Computed values

compound	symmetry	case	experimental value	method	result
AlZn2Ag4	Cmmm	tin substituting for aluminum, 1-in-4 replacement	-	DFT (r2SCAN)	average DOS within approximately ±0.4 eV of the Fermi level 0.261 states/eV per atom
BiInO2	R-3m	cadmium substituting for indium, 1-in-7 replacement	-	optB88-vdW	average DOS within approximately ±0.4 eV of the Fermi level 0.140 states/eV per atom
Zn2ScLa	P4/mmm	-	-	vdW-DF3-opt2	average DOS within approximately ±0.4 eV of the Fermi level 0.953 states/eV per atom
BiSn3Cu4	Pmm2	lead substituting for bismuth, 1-in-4 replacement	-	DFT (PBEsol)	average DOS within approximately ±0.4 eV of the Fermi level 0.347 states/eV per atom
Ti2I5Br	Amm2	-	-	rev-vdW-DF2	average DOS within approximately ±0.4 eV of the Fermi level 0.870 states/eV per atom
GaAuHf4N2	P-6m2	iron substituting for gallium, 1-in-4 replacement	-	DFT (PBEsol)	average DOS within approximately ±0.4 eV of the Fermi level 0.469 states/eV per atom; spin polarisation in the vicinity of the Fermi level -2.70 %; net μ_spin per cell 2.264 μ_B; maximum site-projected spin moment 2.408 μ_B
Zn3Cu4	I4/mmm	neutral missing copper atom (next to 8 Cu and 6 Zn), 35 atoms per supercell	-	hybrid DFT (HSE06)	average DOS within approximately ±0.4 eV of the Fermi level 0.230 states/eV per atom
Al6Cu2AgPt	Cm	-	-	BEEF-vdW	average DOS within approximately ±0.4 eV of the Fermi level 0.273 states/eV per atom
Nb2SSe3	P-6m2	antimony substituting for niobium (site 1 of 3), 1-in-12 replacement	-	r2SCAN+D3(BJ)	average DOS within approximately ±0.4 eV of the Fermi level 0.648 states/eV per atom
Mo4N3	Imm2	oxygen substituting for nitrogen (site 2 of 2), 11.1% O-doped	-	DFT (PBEsol)	average DOS within approximately ±0.4 eV of the Fermi level 0.444 states/eV per atom
Fe3W2Si	P63/mmc	hafnium substituting for tungsten, 8.33% Hf-doped	-	DFT (r2SCAN)	average DOS within approximately ±0.4 eV of the Fermi level 0.508 states/eV per atom; spin polarisation in the vicinity of the Fermi level 21.90 %; net μ_spin per cell 44.51 μ_B; maximum site-projected spin moment 2.542 μ_B
Rh4Cr3	C2/m	-	-	DFT (PBEsol)	average DOS within approximately ±0.4 eV of the Fermi level 1.203 states/eV per atom; Hill shear modulus 127.1 GPa; polycrystalline Young's modulus (Hill) 330.6 GPa; Voigt-Reuss-Hill Poisson ratio ν_VRH 0.301
AlGa4Au3Y2	C222	zirconium substituting for yttrium, 1-in-6 replacement	-	DFT (r2SCAN)	average DOS within approximately ±0.4 eV of the Fermi level 0.335 states/eV per atom
HfSnTe4	P3m1	Bi substituting for Te (site 3 of 4), 1 in 16	-	TM	average DOS within approximately ±0.4 eV of the Fermi level 0.407 states/eV per atom
Nb5W3	P4/mmm	neutral W vacancy (site 1 of 2), 32-atom cell	-	rMS-RPBEl	average DOS within approximately ±0.4 eV of the Fermi level 0.894 states/eV per atom
Ni4Mo	C2/m	-	Ni0.8Mo0.2 (alloy, Fm-3m): Young's modulus = 189 GPa (film, electrodeposited, 29 wt% Mo, about 6 nm grains, nanoindentation)	DFT (r2SCAN)	average DOS within approximately ±0.4 eV of the Fermi level 1.154 states/eV per atom; spin polarisation in the vicinity of the Fermi level -52.43 %; Hill shear modulus 71.43 GPa; polycrystalline Young's modulus (Hill) 192.9 GPa; maximum site-projected spin moment 0.801 μ_B; Voigt-Reuss-Hill Poisson ratio ν_VRH 0.350